Computed values

Task: estimate the r2SCAN on r2SCAN+rVV10 geometries result for a free film of brookite (Pbca) TiO2 (at a water chemical potential of -1.0 eV relative to the isolated molecule at 0 K, considering bulk and surface energies only) (remark: the same calculation in r2SCAN+rVV10 missed its lab check; probably wrong, as the bulk phases come out in the wrong order).
Answer: thickness above which it is more stable than the rutile (P42/mnm) phase (at that phase's density) 2.0 nm